SnGeSiN4 (space group Pm, No. 6) was studied in PBE, where its d_min(Sn–first shell) equals 1.995 Å and its maximum distance from Sn to its first-shell neighbors equals 2.106 Å.
Within PBE, AgInCuSn (space group Pm, No. 6) is found to have a d_min(Sn–first shell) of 2.610 Å and a maximum distance from Sn to its first-shell neighbors of 3.328 Å.
Within PBEsol, Sn2GeSi3N8 (space group Pm, No. 6) is found to have a d_min(Sn–first shell) of 1.963 Å and a maximum distance from Sn to its first-shell neighbors of 2.061 Å.
Ag3SnP7 (space group P2_1/m, No. 11) was studied in r2SCAN, where its d_min(Sn–first shell) equals 2.619 Å and its maximum distance from Sn to its first-shell neighbors equals 2.865 Å.
Within PBEsol, Sn3Sb4 (space group P6_3/m, No. 176) (at p = 4.5 GPa) (remark: doubtful) is found to have a d_min(Sn–first shell) of 3.148 Å.
Ge3Sn3Si2 (space group Cm) was studied in PBE, where its d_min(Sn–first shell) equals 2.609 Å and its maximum distance from Sn to its first-shell neighbors equals 2.890 Å.
CuSnZn2O4 (space group C2/m, No. 12) was studied in PBE, where its d_min(Sn–first shell) equals 2.125 Å and its maximum distance from Sn to its first-shell neighbors equals 2.135 Å.
Within PBEsol, SnSiO4 (space group P21/c) is found to have a d_min(Sn–first shell) of 2.025 Å and a maximum distance from Sn to its first-shell neighbors of 2.090 Å.